DFT results

## K<sub>2</sub>Ni<sub>3</sub>O<sub>4</sub> [C2/c]
PBE+U results
formation energy: -1.20 eV atom⁻¹

## Au<sub>4</sub>CuAgSn<sub>6</sub> [P3m1]
PET-OMat-S (machine-learned potential) results
formation energy: -0.14 eV atom⁻¹

## PZO [Pnma]
r2SCAN meta-GGA results
formation energy: -2.76 eV atom⁻¹

## NbMoCo<sub>10</sub> [R-3]
PW91 results
remark: doubtful: it includes the strain energy of another functional's geometry
formation energy: 0.04 eV atom⁻¹

## B<sub>2</sub>NP [P-6m2]
rev-vdW-DF2 results
formation energy: 0.12 eV atom⁻¹

## ZrSnTe<sub>4</sub> [P3m1]
PET-OMat-S (machine-learned potential) results
remark: doubtful: it includes the strain energy of another functional's geometry
formation energy: -0.49 eV atom⁻¹

## RuNi3Si4 [Pm]
r2SCAN meta-GGA results
remark: doubtful: it includes the strain energy of another functional's geometry
formation energy: -0.53 eV atom⁻¹

## cotunnite-type barium hydride
DFT-LDA results
remark: doubtful: it includes the strain energy of another functional's geometry
formation energy: -0.65 eV atom⁻¹
experiment: formation enthalpy = -40.9 kcal/mol (298 K)

## Cs<sub>2</sub>PbSnI<sub>6</sub> [P4/mmm]
GGA-PBE results
formation energy: -1.11 eV atom⁻¹

## V<sub>3</sub>C<sub>2</sub> [Pnma]
GGA-PBE results
formation energy: -0.51 eV atom⁻¹

## Ho<sub>2</sub>CoIn<sub>8</sub> [P4/mmm]
GGA-PBE results
formation energy: -0.30 eV atom⁻¹

## TiNbO<sub>4</sub> [Pmn2<sub>1</sub>]
GGA-PBEsol results
remark: doubtful: it includes the strain energy of another functional's geometry
formation energy: -2.91 eV atom⁻¹

## Mn3Al4O6F6 [I-43m]
PBE+U results
formation energy: -2.67 eV atom⁻¹

## Mo₄SSeTe₆ [P3m1]
optB88-vdW results
remark: doubtful: it includes the strain energy of another functional's geometry
formation energy: -0.30 eV atom⁻¹

## Co6 Ge6 Pr1 [Cmcm]
GGA-PBE results
formation energy: -0.28 eV atom⁻¹

## In<sub>3</sub>AlN<sub>2</sub>As<sub>2</sub> [C2]
PET-OMAD-S (machine-learned potential) results
formation energy: -0.21 eV atom⁻¹

## RuPdZn<sub>2</sub> [Pmm2]
PET-MAD-S 1.6 (machine-learned potential) results
formation energy: -0.14 eV atom⁻¹

## wurtzite-derived beryllium silicon nitride
GGA-PBE results
formation energy: -1.23 eV atom⁻¹

## Co<sub>2</sub>Ru<sub>3</sub>Si<sub>10</sub> [I4/mmm]
GGA-PBEsol results
formation energy: -0.42 eV atom⁻¹

## Ga<sub>4</sub>N<sub>2</sub>PAs [I-42m]
PET-MAD-S 1.6 (machine-learned potential) results
formation energy: -0.28 eV atom⁻¹

## Hg<sub>5</sub>S<sub>4</sub>Se [I-4m2]
PBEsol+D3(BJ) results
formation energy: -0.28 eV atom⁻¹

## KNa<sub>3</sub>Mn<sub>4</sub>F<sub>12</sub> [Pm]
PBE+U results
formation energy: -2.99 eV atom⁻¹

## Mo<sub>4</sub>S<sub>3</sub>Te<sub>5</sub> [Cm]
DFT-LDA results
remark: doubtful: it includes the strain energy of another functional's geometry
formation energy: -0.48 eV atom⁻¹

## Au<sub>3</sub>Sb [Pmm2]
GGA-PBEsol results
formation energy: 0.07 eV atom⁻¹